hydroxylated m-ZrO2(-111) surface (4.5 bridging OH/nm²), MoO2Br2 adsorbed, 1.33 nm² cell, gas at 10 Pa by transition-state theory on ωB97M-V//r²SCAN+rVV10 (remark: not checked against measurements; includes a rearrangement of the surface; the adsorbed molecule has a nearly broken bond) -> log10 of the equilibrium fractional coverage by the intact molecule, ignoring reactions (250 °C) 0.0
amorphous SiO2 surface with an OH density of 4.1 nm⁻², (cyclopentadienyl)tris(dimethylamido)hafnium adsorbed on a full inhibitor layer of benzotriazole (bound by benzotriazole + OH* → C6H4N3* + H2O; 2.1 per nm²), 1.45 nm² cell, gas at 10 Pa by transition-state theory on rev-vdW-DF2//r²SCAN+rVV10 (remark: not checked against measurements; one patch of a glass that a learned potential made; the slab has a lower form; with estimated vibrations) -> log10 of the equilibrium fractional coverage by the intact molecule, ignoring reactions (250 °C) -7.4